{"compound": "Bi7SbO12", "space_group": "#1", "method": "r²SCAN", "average bond length from Sb to its 5 closest atoms [Å]": 2.239}